First-principles data

Q: What does LAK on r2SCAN geometries give for an In atom (neighbours O at 2.09, 2.10, 2.15, 2.18 and 2.27 Å; nearest metal Ga at 3.15 Å; 2.42 Å from the defect) at an O vacancy (charge +1; the missing O was bonded to 2 In and 2 Zn; nearest metals Zn at 1.8 Å, In at 2.0 Å, Zn at 2.1 Å, In at 2.4 Å and Ga at 3.4 Å) in amorphous InGaZnO4 quenched at 270 K/ps (remark: not checked against measurements; a learned potential made the glass; it may ionize in a larger cell; the isotropic part lacks core polarization; this form is never the stable one in HSE06)?
A: The A_iso(¹¹⁵In) is 186 MHz, the smallest-magnitude eigenvalue of the In-115 hyperfine matrix is 181 MHz, the principal value of A(¹¹⁵In) with the second-largest magnitude is 183 MHz and the largest-magnitude eigenvalue of the In-115 hyperfine matrix is 194 MHz.

Task: estimate the r2SCAN result for an In atom (neighbours O at 2.12, 2.12, 2.18 and 2.30 Å; nearest metal Zn at 3.00 Å; 2.17 Å from the defect) with the most spin in its sphere at an O vacancy (charge +1; the missing O was bonded to 1 In and 3 Zn; nearest metals In at 2.2 Å, Zn at 2.4 Å, Zn at 2.5 Å, Zn at 2.6 Å and Zn at 3.3 Å) in a-In-Zn-O (cation ratio In:Zn = 1:2) (remark: not checked against measurements; a learned potential made the glass; the structure isn't a minimum in HSE06; it may ionize in a larger cell; this method's Ga and In couplings were 30 to 70% too small in two measured radicals; the isotropic part lacks core polarization; this form is never the stable one in HSE06).
Answer: A_iso(¹¹⁵In) 3582 MHz, smallest-magnitude eigenvalue of the In-115 hyperfine matrix 3501 MHz, principal value of A(¹¹⁵In) with the second-largest magnitude 3505 MHz and largest-magnitude eigenvalue of the In-115 hyperfine matrix 3739 MHz

Task: estimate the LAK on r2SCAN geometries result for an In atom (neighbours O at 2.12, 2.14, 2.15 and 2.23 Å; nearest metal Zn at 3.12 Å; 2.04 Å from the defect) with the most spin in its sphere at an O vacancy (charge +1; the missing O was bonded to 2 In and 1 Zn; nearest metals Zn at 2.0 Å, In at 2.0 Å, In at 2.0 Å, In at 3.6 Å and Zn at 3.6 Å) in a-In-Zn-O (cation ratio In:Zn = 2:1) (remark: not checked against measurements; a learned potential made the glass; the structure isn't a minimum in HSE06; it may ionize in a larger cell; the isotropic part lacks core polarization; this form is never the stable one in HSE06).
Answer: A_iso(¹¹⁵In) 4241 MHz, smallest-magnitude eigenvalue of the In-115 hyperfine matrix 4143 MHz, principal value of A(¹¹⁵In) with the second-largest magnitude 4149 MHz and largest-magnitude eigenvalue of the In-115 hyperfine matrix 4429 MHz

Task: estimate the LAK on r2SCAN geometries result for an In atom (neighbours O at 2.09, 2.11, 2.13, 2.17, 2.40 and 2.55 Å; nearest metal Zn at 2.80 Å; 4.37 Å from the defect) at an O vacancy (charge +1; the missing O was bonded to 1 In, 1 Ga and 1 Zn; nearest metals In at 2.2 Å, Ga at 2.5 Å, Zn at 2.6 Å, Zn at 2.7 Å and In at 3.4 Å) in amorphous In-Ga-Zn oxide (In:Ga:Zn = 3:2:1) (remark: not checked against measurements; a learned potential made the glass; it may ionize in a larger cell; the isotropic part lacks core polarization; this form is never the stable one in HSE06).
Answer: A_iso(¹¹⁵In) 251 MHz, smallest-magnitude eigenvalue of the In-115 hyperfine matrix 250 MHz, principal value of A(¹¹⁵In) with the second-largest magnitude 251 MHz and largest-magnitude eigenvalue of the In-115 hyperfine matrix 252 MHz

Task: estimate the r2SCAN result for an In atom (neighbours O at 2.10, 2.14, 2.19, 2.23, 2.28 and 2.41 Å; H at 2.05 Å; nearest metal Ga at 3.13 Å; 2.05 Å from the defect) at an O vacancy holding two H (charge +1; as two H on metals; the missing O was bonded to 1 In and 2 Ga; nearest metals Ga at 1.8 Å, In at 2.4 Å, In at 3.1 Å, Ga at 3.3 Å and Ga at 3.4 Å) in a-In-Ga-O (cation ratio In:Ga = 1:2) (remark: a learned potential made the glass; this method's Ga and In couplings were 30 to 70% too small in two measured radicals; the isotropic part lacks core polarization; this form is never the stable one in HSE06).
Answer: A_iso(¹¹⁵In) -102 MHz, smallest-magnitude eigenvalue of the In-115 hyperfine matrix -79.0 MHz, principal value of A(¹¹⁵In) with the second-largest magnitude -109 MHz and largest-magnitude eigenvalue of the In-115 hyperfine matrix -118 MHz

Q: What does LAK on r2SCAN geometries give for an In atom (neighbours O at 2.06, 2.08, 2.11, 2.15 and 2.44 Å; nearest metal In at 3.26 Å; 5.48 Å from the defect) at an O vacancy holding one H (charge 0; as H on metal; the missing O was bonded to 2 In and 1 Ga; nearest metals Ga at 1.9 Å, In at 2.2 Å, In at 2.3 Å, In at 3.4 Å and In at 3.5 Å) in a-In-Ga-O (cation ratio In:Ga = 2:1) (remark: not checked against measurements; a learned potential made the glass; the isotropic part lacks core polarization; this form is never the stable one in HSE06)?
A: The A_iso(¹¹⁵In) is 55.1 MHz, the smallest-magnitude eigenvalue of the In-115 hyperfine matrix is 53.5 MHz, the principal value of A(¹¹⁵In) with the second-largest magnitude is 54.1 MHz and the largest-magnitude eigenvalue of the In-115 hyperfine matrix is 57.8 MHz.

Q: What does LAK on r2SCAN geometries give for an In atom (neighbours O at 2.12, 2.12, 2.12, 2.22, 2.22 and 2.33 Å; nearest metal Ga at 3.03 Å; 4.39 Å from the defect) at an O vacancy (charge +1; the missing O was bonded to 2 In, 1 Ga and 1 Zn; nearest metals Ga at 1.8 Å, In at 2.2 Å, In at 2.6 Å, Zn at 2.7 Å and Ga at 3.7 Å) in amorphous In-Ga-Zn oxide (In:Ga:Zn = 3:1:2) (remark: not checked against measurements; a learned potential made the glass; it may ionize in a larger cell; the isotropic part lacks core polarization; this form is never the stable one in HSE06)?
A: The A_iso(¹¹⁵In) is 118 MHz, the smallest-magnitude eigenvalue of the In-115 hyperfine matrix is 116 MHz, the principal value of A(¹¹⁵In) with the second-largest magnitude is 117 MHz and the largest-magnitude eigenvalue of the In-115 hyperfine matrix is 121 MHz.

Task: estimate the HSE06 on r2SCAN geometries result for an In atom (neighbours O at 2.06, 2.12, 2.16, 2.17, 2.27 and 2.36 Å; nearest metal Ga at 3.06 Å; 4.3 Å from the defect) at an O vacancy holding one H (charge 0; as H on metal; the missing O was bonded to 1 In and 2 Ga; nearest metals Ga at 1.8 Å, In at 2.1 Å, Ga at 2.7 Å, Ga at 3.5 Å and Ga at 3.6 Å) in amorphous In-Ga oxide (In:Ga = 1:5) (remark: not checked against measurements; a learned potential made the glass; it may ionize in a larger cell; this method's Ga and In couplings were 30 to 70% too small in two measured radicals; the isotropic part lacks core polarization; this form is never the stable one in HSE06).
Answer: A_iso(¹¹⁵In) 146 MHz, smallest-magnitude eigenvalue of the In-115 hyperfine matrix 145 MHz, principal value of A(¹¹⁵In) with the second-largest magnitude 145 MHz and largest-magnitude eigenvalue of the In-115 hyperfine matrix 149 MHz